First-principles data

At the r2SCAN level, MnAl30GeO48 (P1) (element: Mn) shows a Mn EFG V_zz of 4.22 10²¹ V/m², an EFG asymmetry parameter η at Mn of 0.40, a ⁵⁵Mn nuclear quadrupole coupling constant of 33.64 MHz and a ν_NQR (⁵⁵Mn, highest-frequency line) of 9.80 MHz.